Simulation summary

Calculations on the (010) surface of SrCdHf2O6 (Pmc21) with the study of adsorption in HSE06 (starting from r²SCAN's structures) yield an E<sub>ads</sub>(F) from HSE06 of 0.51 eV.